[PBEsol] monolayer SnSiSeTe in the SnS structure (Si, Te above, Sn, Se below), polar initial guess, then relaxed (remark: not checked against measurements; another form is lower than the polar one): effective charge of a metal atom over its polar displacement = 7.0 e